DFT results

gaseous FeI2, name: iron diiodide | PBE0-D3(BJ)//ωB97X-D3(BJ) (remark: not checked against measurements; a ground state's spin is unsure) | ionization energy (adiabatic) 9.12 eV